DFT results

With DFT (r2SCAN), we obtain for Ba4BeO5 (space group P21) a density of 5.61 g/cm³, an energy above competing phases of 154 meV/atom and a cohesive energy of 5.30 eV/atom.
Calculations on the (131) face of monoclinic Na3YIn2S6 (sodium yttrium indium sulfide) (space group C2/m) (against: water) with HSE06, as a correction to r²SCAN yield an ionisation energy by HSE06 of 6.04 eV and an electron affinity by HSE06 of 2.96 eV.